Computed values

[r2SCAN+U] NaLiFe2O4 (space group I-4): ρ = 3.47 g/cm^3, signed distance to the hull of all other phases (positive above) = 46 meV per atom
[r2SCAN] B2 MnRh: ρ = 9.38 g/cm^3, E_coh = 4.75 eV/atom, DOS at EF = 0.812 per eV per atom
[r2SCAN] ScNi4Al (space group P-6m2, #187): ρ = 6.47 g/cm^3, signed distance to the hull of all other phases (positive above) = 112 meV per atom, E_coh = 4.76 eV/atom, DOS at EF = 0.71 per eV per atom
[r2SCAN] Mn2BiP (space group P63/mmc, #194): ρ = 7.58 g/cm^3, signed distance to the hull of all other phases (positive above) = 163 meV per atom, E_coh = 3.28 eV/atom, DOS at EF = 0.60 per eV per atom
[r2SCAN] LaMnSiF (space group R-3m, #166): ρ = 5.00 g/cm^3, signed distance to the hull of all other phases (positive above) = 171 meV per atom, E_coh = 4.92 eV/atom, DOS at EF = 0.28 per eV per atom
[r2SCAN] Sr2TcO4 (space group I4/mmm, #139): ρ = 5.73 g/cm^3, signed distance to the hull of all other phases (positive above) = -19 meV per atom, E_coh = 5.65 eV/atom
[PBE] RaFe2AsP (space group I4mm): ρ = 7.48 g/cm^3, E_coh = 4.14 eV/atom, DOS at EF = 0.46 per eV per atom
[r2SCAN] CsCaBi (space group P4/nmm, #129): ρ = 4.64 g/cm^3, signed distance to the hull of all other phases (positive above) = -128 meV per atom, E_coh = 2.61 eV/atom